Computed values

the Mg_Co substitutional defect at the coincidence interface of CoSi2(111) terminated by Si and two graphene layers (one solute atom per 1.10 nm², matched at 3:7 surface cells, rotated by 10.9°, graphene strained by 0.1% and 0.1%) was studied in r2SCAN+rVV10 (remark: the same calculation in r2SCAN missed its lab check; an idealized interface, with no sites tried inside the graphene), where its Rice-Wang strengthening energy η per solute atom (η < 0 for embrittlement, solute on the graphene side after separation) equals 2.74 eV and its ΔW_sep/A with the solute on the graphene cleavage surface equals 0.40 J/m².